First-principles data

Compound	Space group	Case	Theory	Calculated band gap Eg [eV]
La3RuSn	P21/m	(010) surface, 10.9 Å film	vdW-DF-C09	0.0
Hf3Zr5Au8In4	Amm2	-	HSE06	0.0
Ba6Ni2S3O5	C2	-	HSE06	2.3
Sc2SbS	Pnma	-	WC	0.0